Simulation summary

We ran r²SCAN shifted to the HSE06 gap on Pu2BaK2O7 in I4/mmm, #139 and found that its theoretical optical absorption onset relative to Eg is 0.30 eV, its direct-transition absorption onset at α = 10 × 10⁴ cm⁻¹ is 3.17 eV, its linear absorption coefficient (direct transitions, 589 nm) is 0.00 per μm and its ideal solar cell efficiency for a 0.5 μm thick absorber with direct absorption only is 7.1 %.